{"compound": "reaction CpH* → (Cp)* + H* on Rh(111) precovered with 7.9 CO per nm²", "system": "1.01 nm² cell", "method": "harmonic transition-state theory on RPBE//rev-vdW-DF2", "remark": "any barrier to entering the layer is left out", "log10 of the probability of reaction per impinging gas molecule at 300 °C, provided the layer does not block it": -11.9}
{"compound": "dissociation of adsorbed NH3 into adsorbed NH2 and H on N(CH3)2-precovered Mo(110) (4.5 N(CH3)2 per nm²)", "system": "1.12 nm² cell", "method": "harmonic transition-state theory on r²SCAN+rVV10//rev-vdW-DF2", "remark": "the same calculation in rev-vdW-DF2 missed its lab check on clean surfaces' barriers; the barrier may be too high, as the path starts above the reactants' lowest state; the layer rearranges into a higher form than its reference, and a lower one may exist; any barrier to entering the layer is left out", "log10 of the probability of reaction per impinging gas molecule at 300 °C, provided the layer does not block it": -3.6}
{"compound": "reaction Ru(cymene)(chd)* → Ru(cymene)* + chd* on Ru(0001) precovered with 5.0 H per nm²", "system": "1.59 nm² cell, chd: 1,3-cyclohexadiene, cymene: p-cymene", "method": "harmonic transition-state theory on optB88-vdW//rev-vdW-DF2", "remark": "the same calculation in rev-vdW-DF2 missed its lab check on clean surfaces' barriers; the search may have missed a lower arrangement of the layer; the path may rise further; any barrier to entering the layer is left out; only an estimate, as no saddle converged; may be too fast, as any rise to the separated fragments isn't counted", "log10 of the probability of reaction per impinging gas molecule at 300 °C, provided the layer does not block it": -0.4}
{"compound": "reaction Al(acac)Cl2* → AlCl2* + acac* on Al-terminated θ-CuAl2(001)", "system": "acac: acetylacetonate", "method": "harmonic transition-state theory on optB88-vdW//rev-vdW-DF2", "remark": "the same calculation in rev-vdW-DF2 missed its lab check on barriers; DFT didn't follow the whole path", "log10 of the probability of reaction per surface impingement from the gas at 300 °C": 0.0}
{"compound": "C2H2* dissociation to 2 CH* on Ir(111) pre-covered with 3.9 C atoms/nm²", "system": "1.03 nm² cell", "method": "harmonic transition-state theory on RPBE//rev-vdW-DF2", "remark": "the search may have missed a lower arrangement of the layer; the barrier may be far too high, as the top wasn't joined to the reactant; any barrier to entering the layer is left out; no saddle, as the path falls straight to the products", "log10 of the probability of reaction per impinging gas molecule at 300 °C, provided the layer does not block it": 0.0}
{"compound": "splitting of adsorbed N2 into 2 adsorbed nitrogen atoms on the silicon-terminated (112) face of tetragonal MoSi2 already carrying 9.7 nitrogen atoms per square nanometer", "system": "1.24 nm² cell", "method": "harmonic transition-state theory on RPBE//rev-vdW-DF2", "remark": "the layer has a lower arrangement that the search missed; the surface itself rearranges; may include a further rebuilding of the surface", "log10 of the probability of reaction per impinging gas molecule at 300 °C, provided the layer does not block it": -19.7}